The (110) surface plane of Hg2 Mg1 (I4/mmm) (5.5 Å film) was studied in GGA-PBEsol, where its work function φ equals 3.36 eV.

Experimentally, the (001) surface of Ni (Fm-3m) has a work function of 5.22 eV ((001) face). The (001) surface plane of Ni (nickel) (Fm-3m) (10.4 Å film) was studied in revPBE, where its work function φ equals 4.78 eV.

Within PW91, the (110) surface plane of Ge1 Mo1 Si3 W1 (P4mm) (9.1 Å film) is found to have a work function φ of 4.31 eV.

Within vdW-DF-C09, the (010) surface of TiNbO4 (Cmmm) (13.6 Å film) is found to have a work function φ of 4.41 eV.